Calculated properties

- Li₂ZnO₂ in P4₂/nmc: r2SCANh computed least direct gap 4.05 eV, density 3.88 g/cm³, energy above competing phases 44 meV/atom
- K₄Ra₂SnAs₄ in P6₃cm: HSE06 hybrid DFT computed least direct gap 1.10 eV